Computed values

Calculations on ZrCp(NMe2)3 adsorbed on Ge(100)-(2×1), with one H on each dimer atom (coverage 0.78 per nm², intact) with r²SCAN+rVV10 (remark: at best metastable, as a reacted form is lower in r2SCAN+rVV10) yield a shortest non-bonded adsorbate N to surface H distance of 2.33 angstrom, a largest Zr-C bond length change, adsorbed minus free molecule of -0.018 angstrom and a largest Zr-N bond length change, adsorbed minus free molecule of 0.011 angstrom.